Calculations on triclinic TiCl3 (P-1) with r2SCAN+U+rVV10 yield a magnetic moment of 0.00 μB/atom.